Crystal & Case & Functional & Fraction of the mode's kinetic energy localized on the defect's Li atom & Fraction of the mode's kinetic energy localized on the defect's B atom & Squared amplitude of the normalised mass-weighted eigenvector on one N atom at a distance of 1.79 Å from the defect B & Kinetic energy distribution (KED) fraction for one gallium atom 2.54 Å from the defect's lithium & Squared amplitude of the normalised mass-weighted eigenvector on one N atom at a distance of 1.67 Å from the defect B & Squared amplitude of the normalised mass-weighted eigenvector on one N atom at a distance of 1.69 Å from the defect B \\
\hline
GaN & Li$_{i}$-B$_{Ga}$ pair, charge +1, Cs symmetry, local vibrational mode: the 9th highest of 9, in a phonon gap & r2SCAN & 0.21 & 0.17 & 0.10 & 0.07 & 0.05 & 0.04 \\